Simulation summary

crystal  case  method  remark  result
4H-SiC with SiO2 films on its polar faces (model 4)  C atom (bonded to 1 H at 1.09 Å and 3 C at 1.63 to 1.65 Å; 1.5 Å from the defect's centre; 0.9 Å into the 4H-SiC from the interface at the Si face (0001) of 4H-SiC) at a regular C-C bond with added H (charge +1; 0.2 Å into the 4H-SiC from the interface at the Si face (0001) of 4H-SiC) in a stack  PBEsol ΔSCF on HSE06 geometries  atoms' shifts narrowly missed their lab check; one small model of the interface; the passivant doesn't stay bonded at the defect  C 1s chemical shift relative to the same atom in the absence of the defect 0.49 eV; contribution of initial-state effects to the carbon 1s XPS shift compared with the same atom without the defect 0.51 eV; core-hole screening contribution to the C 1s shift with respect to the same atom in the absence of the defect -0.02 eV
reaction Ru(EtCp)2(g) + AlH3(N(CH3)3)(g) → RuAl(s) + 2 cyclo[C(CHCH3)CHCHCHCH](g) + N(CH3)3(g) + 5/2 H2(g)  -  RPBE//rev-vdW-DF2  this method missed its lab check, putting depositions too far uphill  ZPE-uncorrected reaction energy (electronic energies only) 0.60 eV; Gibbs reaction energy at 200 °C, all gases at 1 bar each -2.22 eV; Gibbs reaction energy at 300 °C, all gases at 1 bar each -2.73 eV; Gibbs reaction energy at 400 °C, all gases at 1 bar each -3.25 eV
gas-phase reaction CoCp2 + SiH(NH2)3 → CoHCp + Si(NH2)3(cyclo[CHCHCHCHCH])  second reactant: a molecular model of a hydride on nitride; surface modeled: silicon nitride  r²SCAN-D4//ωB97X-D3(BJ)  not checked against measurements; the saddle lies below the separated products; another of the model's groups binds in the highest saddle, which may lie too low  enthalpy of the doublet transition state relative to the separated reactants at 298 K 114.2 kJ/mol
adsorbed N(CH3)2 layer on the Si-terminated (210) surface of HfSi (lattice constants b < c < a)  slab cell with a surface area of 1.07 nm²  rev-vdW-DF2  not checked against measurements; the surface itself rearranges; a forced packing, past saturation  integral formation energy per adsorbate at 7.5 nm⁻² coverage, vs. CH4(g), NH3(g) and H2(g) 2.51 eV